An In atom (bonded to 5 O; 3.99 Å from the defect) at an O vacancy holding two H (charge +2; as one H on metal and a hydroxyl; the missing O was bonded to 2 In and 2 Zn; nearest metals Zn at 1.9 Å, Zn at 2.0 Å, In at 2.3 Å, In at 2.7 Å and Ga at 3.5 Å) in amorphous InGaZnO4 of low density (5.24 g/cm³) was studied in HSE06 on r2SCAN geometries (remark: such values missed their lab check, which had only other elements; a learned potential made the glass), where its ¹¹⁵In nuclear quadrupole coupling constant (C_Q) equals 298 MHz.

An In atom (bonded to 5 O; 3.23 Å from the defect) at interstitial H (charge -1; as a hydroxyl; nearest metals Ga at 2.4 Å, Ga at 2.4 Å, Ga at 2.6 Å, In at 2.9 Å and In at 3.1 Å) in amorphous InGaO_x (In/Ga = 1/1) was studied in LAK on r2SCAN geometries (remark: such values missed their lab check, which had only other elements; a learned potential made the glass; it may ionize in a larger cell; metals trap two of the electrons, and in HSE06 such forms are almost never as stable as charge +1; includes a lasting rearrangement of the glass), where its ¹¹⁵In nuclear quadrupole coupling constant (C_Q) equals -250 MHz.